{"compound": "4H-SiC", "system": "Fe interstitial, total magnetic moment 3 μB for q = +1 and 2 μB for q = 0, metastable configuration at q = 0", "method": "r2SCAN", "remark": "from an extrapolated curve; such barriers missed their lab check, and real ones can be far lower", "classical capture barrier from the configuration-coordinate curves (hole capture at charge 0) [eV]": 0.43}
{"compound": "Mo(PhMe)2 adsorbed on Mo(110)", "method": "optB88-vdW//rev-vdW-DF2", "remark": "the same calculation in rev-vdW-DF2 missed its lab check", "adsorption energy (negative if bound) [eV]": -1.94, "formation energy (against Mo(s), CH4(g) and H2(g)) [eV]": 13.11}
{"compound": "hydrogenated amorphous silicon carbonitride (a-SiCN:H, 39 at.% H, Si36N22C28H54 cell)", "system": "reaction Si-N + HCl → Si-Cl + H-N of one molecule with one Si-N bond, at one 1.77 Å bond picked for a low transition state, with the attacked Si bonded to 1 H, 1 N and 2 C, and the leaving N to 1 H and 2 Si at angles of 114° and 121° to the bond, at the transition state", "method": "r2SCAN+rVV10", "remark": "the glass is a bond-switching model; the highest of 2 saddles; a higher saddle may lie on the way", "imaginary wavenumber with the rest of the glass held still [cm-1]": 46, "distance from the attacked Si to the leaving N [Å]": 1.81, "distance from the attacked Si to the molecule's Cl [Å]": 3.31, "distance from the molecule's Cl to the transferred H [Å]": 1.37, "distance from the leaving N to the transferred H [Å]": 1.74}
{"compound": "gas-phase ion-pair formation e⁻ + B(vinyl)3 → B(vinyl)2⁺ + C2H3⁻ + e⁻", "method": "PBE0-D3(BJ)//ωB97X-D3(BJ)", "remark": "not checked against measurements", "thermochemical threshold energy at 0 K [eV]": 10.26}